Formula, Space group, Case, Method, Theoretical band gap [eV]
Ga2ZnSiAs4, #121, biaxially strained by +1% in the (100) plane, r2SCAN, 1.18